Calculated properties

We ran DFT-r2SCAN on PbZrO4 (I41/a) and found that its depth of the hole polaron level is 1.08 eV and its stabilisation energy of the self-trapped hole relative to the delocalised hole is 0.294 eV.

When La3ZnN (Pm-3m) is calculated with DFT-r2SCAN, the magnetization M is 0.0 μ_B/atom.

When La2Ir7 (R-3m) is calculated with DFT-r2SCAN, the shear elastic modulus is 67 GPa and the modulus of elasticity is 181 GPa.

We ran r2SCAN+rVV10 on SrAg8Ga4 (I4/mmm) and found that its magnetization M is 0.0 μ_B/atom.

We ran r2SCAN+U on KBaFeO3 (Cmce) and found that its incompressibility is 58 GPa.

When CuHg2AlTe4 (Pmn21) is calculated with r2SCAN+rVV10, the calculated band gap is 0.5 eV.

When HoMgNi(010) surface (Cmcm) (spin-unpolarized) is calculated with DFT-r2SCAN, the surface formation energy is 0.8 J/m^2.

We ran r2SCANh on Al32C16TeSe7S8 (I-4) and found that its magnetization M is 0.0 μ_B/atom.

We ran DFT-r2SCAN on Sc3PN(301) surface (Pnma) and found that its workfunction is 3.0 eV.

We ran r2SCAN+rVV10 on Sr2BeO3 (C2/c) and found that its incompressibility is 90 GPa.

We ran r2SCAN+rVV10, without spin-orbit coupling, over all directions on ZnBeSe2 (I-42d) and found that its average electron effective mass is 0.38 m_0.

We ran DFT-r2SCAN on the (211) surface of HgTe (F-43m) and found that its surface formation energy is 0.2 J/m^2.

When YPd2Si(110) surface (Pnma) is calculated with DFT-r2SCAN, the workfunction is 4.0 eV.

When Co3Rh (P-6m2) is calculated with DFT-r2SCAN, the magnetization M is 1.5 μ_B/atom.

We ran the study of a defect (r2SCAN+rVV10, against HSE06's band edges) on P replacing Se in Sc2GeSe4 (Fd-3m) and found that its defect formation energy E_f (E_F at midgap, most favorable chemical potentials) is 0.66 eV.

When Ta3AsTe3 (P63/m) is calculated with DFT-PBEsol, the density ρ is 10.27 g/cm³, the E_hull (compound itself excluded from the hull) is 7 meV atom⁻¹ and the density of states at the Fermi energy is 0.26 per eV per atom.